Calculated properties

WAl₅(101̄2) surface [P6₃22, #182], outer planes as cut: Al2/Al2/Al2/AlW at depths of 0.0/0.5/1.0/1.5 Å / RPBE//rev-vdW-DF2 (remark: not checked against measurements) / vacuum work function 4.43 eV
clean TiN(100), full inhibitor layer of ethanol (bound by EtOH → C2H5O* + ½ H2), 1.78 nm² cell, 6.7 molecules per nm² / optB88-vdW//r2SCAN+rVV10 (remark: r2SCAN+rVV10 missed its lab check on layers' densities and losses) / layer-averaged reaction energy per molecule -1.51 eV / ΔEr of re-attaching the weakest-held molecule -1.42 eV